HI₃ [#11]
functional: r2SCAN+D3(BJ)
extinction coefficient at 193 nm: 0.559

HfZrMoN₂ [#8]
functional: r²SCAN
volume: 13.1 Å³ per atom

TiAgGe₂ [#129], in the unit cell of HfAgGe₂
functional: r²SCAN
bulk modulus: 82 GPa

BaHgSb2 [P4/nmm]
functional: optB88-vdW
volume: 33.5 Å³ per atom

Sr₁₀N₄SeS₃ [#1], -3% (010) biaxial strain, out-of-plane dimension fixed
functional: AM05
computed smallest direct gap: 0.998 eV

Ti₂Fe [#139]
functional: EAM (force field)
remark: doubtful: it relaxed to a cell whose proportions differ from the given one's by over 8%
elastic constant C44: 84.03 GPa
Poisson's ratio (Hill average): 0.357
longitudinal speed of sound in a polycrystal: 5.733 km/s
transverse speed of sound in a polycrystal: 2.700 km/s
elastic Debye temperature: 365.9 K

La2YNi9 [R-3m], +1.12% shear strain between [0001] and [1-100]
functional: r²SCAN
mean distance to the nearest neighbour: 2.541 Å
shortest distance from Ni to its first shell of neighbours: 2.408 Å
longest distance from Ni to its first shell of neighbours: 2.623 Å

NiAl2 [Fm-3m], on the lattice of PdAl2
functional: LDA
remark: doubtful: differences from other cells or methods may come from unequal k-meshes, smearings or other settings
shear modulus (Hill average): 43.65 GPa
Young's modulus (Hill average): 107.3 GPa
elastic constant C11: 124.7 GPa
elastic constant C12: 36.51 GPa
elastic constant C44: 43.34 GPa